monoclinic Na2TiO3 in P2_1/c | r²SCAN | E_form -2.7 eV/atom [expt.: Na2TiO3 (phase not stated): formation enthalpy -1551.6 kJ/mol (298.15 K)]
cubic ScCo2Be in Fm-3m | r²SCAN | E_form 0.0 eV/atom
Zr3Nb2AlSn3 in P63/mcm | r²SCAN | E_form -0.5 eV/atom
tetragonal SrPtAl in P4/nmm | r²SCAN | E_form -0.9 eV/atom
KPt2N in P4/mmm | r²SCAN | E_form 0.1 eV/atom
SmMnO3 in Pnma | r²SCAN | E_form -3.0 eV/atom
monoclinic BeB2CN4 in Cm | r²SCAN+rVV10 | E_form -0.9 eV/atom
tetragonal SrRh2B2 in I4/mmm | PBE | E_form -0.5 eV/atom
tetragonal ScMgZr in P4mm | r²SCAN | E_form 0.0 eV/atom
monoclinic CsRb2I6Br in C2/m | r²SCAN+rVV10 | E_form -1.1 eV/atom
cubic Rb2Sn2Te3 in I2_13 | PBE | E_form -0.6 eV/atom
tetragonal Zr2Pt in I4/mmm | r²SCAN | E_form -0.8 eV/atom
orthorhombic Ca2InN in Cmcm | r²SCAN+rVV10 | E_form -0.9 eV/atom
1T-MoS2 | r²SCAN+rVV10 | E_form -0.7 eV/atom [expt.: MoS2 (P63/mmc): formation enthalpy -275.4 kJ/mol (298 K)]
tetragonal GeCl2 in P4_122 | rev-vdW-DF2 | E_form -0.9 eV/atom
trigonal Li5Ba3Zn4 in P3m1 | r²SCAN | E_form -0.1 eV/atom
trigonal NaNiSb2 in P-3m1 | r²SCAN | E_form -0.3 eV/atom
orthorhombic PrO(NO3) in Pcca | r²SCAN+rVV10 | E_form -1.8 eV/atom
trigonal Mg6RhGe2H6 in P-3m1 | r²SCAN | E_form -0.3 eV/atom
LuInF6 in R-3 | r²SCAN | E_form -3.6 eV/atom
LaMg2Zn2 in I4/mmm | PBEsol | E_form -0.2 eV/atom
LiNbPd2 in Fm-3m | r²SCAN | E_form -0.2 eV/atom
triclinic Hg2NbOF5 in P1 | r²SCAN+D4 | E_form -2.5 eV/atom
rhombohedral AlF3 | r²SCAN+rVV10 | E_form -3.9 eV/atom [expt.: formation enthalpy -1504 kJ/mol, or -3.897 eV/atom (298 K)]